Calculated properties

According to r²SCAN, AgCuCdSiSe4 in I-4 has a calculated density of 5.44 g/cc, an E_hull (compound itself excluded from the hull) of 1 meV atom⁻¹ and a cohesive energy per atom of 3.29 eV/atom.